DFT results

1. Li2Cu2UTe4 (space group C2/m): r²SCAN+rVV10 occupied Te 5s band center relative to the Fermi level -11.52 eV, Te 5p PDOS per atom integrated over occupied states 4.6, occupied Te 5p band center relative to the Fermi level -3.10 eV
2. NiPt2Au (space group #166): r²SCAN heat of formation -0.07 eV/atom
3. Ca3Pd2Cu7 (space group R-3m): r²SCAN Pd 4d PDOS per atom integrated over occupied states 9.6, occupied Pd 4d band center relative to the Fermi level -2.89 eV, Cu 3d PDOS per atom integrated over occupied states 9.8, occupied Cu 3d band center relative to the Fermi level -3.07 eV
4. PdCuAg2 (space group #51): r²SCAN avg. Bader charge (Pd) -0.26 e, avg. Bader charge (Cu) 0.21 e, avg. Bader charge (Ag) 0.03 e
5. Sc4In (space group #87): r²SCAN magnitude of the In quadrupole coupling constant 85.9 MHz, highest-frequency In NQR line 14.3 MHz
6. LaAgSn2Se4 (space group #10): r²SCAN+rVV10 elastic stiffness C46 11.2 GPa
7. CuAgAu4Zn2 (space group #166): r²SCAN imaginary dielectric function ε2 (interband only) at 0.5 eV 114, imaginary dielectric function ε2 (interband only) at 0.75 eV 35, imaginary dielectric function ε2 (interband only) at 1 eV 11, imaginary dielectric function ε2 (interband only) at 1.25 eV 4.8, imaginary dielectric function ε2 (interband only) at 1.5 eV 2.6, imaginary dielectric function ε2 (interband only) at 2 eV 1.6
8. RbCdCrBr6 (space group #149): r²SCAN+U+rVV10 shifted to the HSE06 gap long-wavelength index of refraction 1.86, high-frequency dielectric constant 3.47, real refractive index (589 nm) 1.93, long-wavelength birefringence 0.038, refractive-index anisotropy at 589 nm 0.049, Abbe number 15
9. Y4GaTe3 (space group #13): r²SCAN+rVV10 Fermi-level density of states 0.30 per eV per atom
10. Bi2GeO5 (space group #8): r²SCAN Ge 4p PDOS per atom integrated over occupied states 0.9, occupied Ge 4p band center relative to the valence band maximum -4.11 eV, O 2p PDOS per atom integrated over occupied states 5.0, occupied O 2p band center relative to the valence band maximum -2.43 eV
11. CaBiS2Cl (space group C2/m): r²SCAN+rVV10 Bi–S nearest-neighbor distance 2.61 Å, Ca–Cl nearest-neighbor distance 2.73 Å, Ca–S nearest-neighbor distance 2.77 Å
12. La2NiGeO6 (space group #14): r²SCAN+U average spin moment ms per Ni site including the moments it induces 2 μB
13. La2FeGe3 (space group #69): r²SCAN La 5d PDOS at EF (states/eV/La atom) 0.22, La 4f PDOS at EF (states/eV/La atom) 0.046, Fe 3d PDOS at EF (states/eV/Fe atom) 0.46, Ge 4s PDOS at EF (states/eV/Ge atom) 0.008, Ge 4p PDOS at EF (states/eV/Ge atom) 0.11
14. SrAu2Sn2 (space group #129): r²SCAN crystal density 9.48 g/cm^3
15. CsScInTe3 (space group #11): r²SCAN+rVV10 Fermi-level DOS including spin-orbit effects 0.23 per eV per atom
16. Li4PmDy3Se8 (space group #166): r²SCAN Li–Se nearest-neighbor distance 2.81 Å, Dy–Se nearest-neighbor distance 2.86 Å, Pm–Se nearest-neighbor distance 2.91 Å
17. ZrRuPtIn (space group F-43m): r²SCAN calculated Eg 0.00 eV
18. Co3Se2S2 (space group #12): r²SCAN heat of formation -0.39 eV/atom
19. MgHg2Cd2Se5 (space group I-4m2): r²SCAN+rVV10 shifted to the HSE06 gap calculated offset of the absorption onset above the band gap 0.04 eV, energy at which direct absorption first reaches 10 per micrometre 2.05 eV, linear absorption coefficient (direct transitions, 589 nm) 11 per μm, ideal solar cell efficiency for a 0.5 μm thick absorber with direct absorption only 29.8 %
20. CeIn3Br6 (space group P21/c): r²SCAN+U average atomic basin volume of cerium from Bader analysis 21.1 Å3, average atomic basin volume of indium from Bader analysis 32.8 Å3, average atomic basin volume of bromine from Bader analysis 41.3 Å3
21. CrRu3P2 (space group #26): r²SCAN Cr 3d PDOS at EF (states/eV/Cr atom) 0.79, Ru 4d PDOS at EF (states/eV/Ru atom) 0.77, P 3p PDOS at EF (states/eV/P atom) 0.095
22. LaRhZnGe2 (space group #119): r²SCAN elastic stiffness C11 170 GPa, elastic stiffness C12 65.2 GPa, elastic stiffness C13 85.5 GPa, elastic stiffness C33 157 GPa, elastic stiffness C44 46.3 GPa, elastic stiffness C66 42.4 GPa
23. CaGeS2 (space group #11): r²SCAN+rVV10 cell volume per atom 21.9 Å3/atom
24. SrAlNbO5 (space group #15): r²SCAN incompressibility 125 GPa